{"formula": "Ca2OSc6", "sg": "Fm-3m", "xc": "MS0", "density of states within about 0.2 eV of the Fermi level [states/eV per atom]": 1.662}
{"formula": "Cu2ThBr6", "sg": "P-31m", "xc": "HSE06+D3(BJ)", "mean electron mass [m_e]": 0.45}